SrW₂S₆ (space group C2/m, no. 12)
functional: r2SCAN
a: 6.002 Å
cell parameter along the b axis: 10.64 Å
length of lattice vector c: 6.770 Å
theoretical density: 5.009 g cm⁻³
mean distance to the closest neighbouring atom: 2.400 Å
mean bond length at the W site for 7-fold coordination: 2.468 Å

CaMg₂Cu₂ (space group C2/m, no. 12)
functional: SevenNet-l3i5 (machine-learned potential)
remark: without LO-TO splitting
maximum zone-center phonon frequency (no LO-TO splitting): 236 cm⁻¹

Ta2GaC MAX phase (space group P63/mmc), W substituting for Ta, 1 in 16
functional: r2SCAN
D(E) averaged from about 0.4 eV below to about 0.4 eV above EF: 0.346 states/eV per atom

ZrSnS₂Se₂ (space group Cc, no. 9), neutral V(Se) (next to 2 Sn and 1 Zr), 24-atom cell, from the pure elements
functional: PBEsol
formation energy E_f: 0.93 eV